First-principles data

* antipolar orthorhombic (Pbca) ZrO2 with Ga on 6.25% of the cation sites and compensating vacancies on 1.56% of the O sites, clamped to the polar phase's (111) plane at -3% biaxial strain, in its own lowest orientation, one quasi-random Zr30Ga2O63 cell: HSE06 on r²SCAN+rVV10 geometries (remark: not checked against measurements) calculated energy band gap (counting any defect levels) 4.9 eV
* magnesium-doped tetragonal Hf0.25Zr0.75O2 (space group P42/nmc) with Mg on 6.25% of its cation sites and compensating vacancies on 3.12% of its O sites, unstressed, disorder represented by a single Zr23Hf7Mg2O62 quasirandom cell: HSE06 on r²SCAN+rVV10 geometries (remark: not checked against measurements) calculated energy band gap (counting any defect levels) 5.7 eV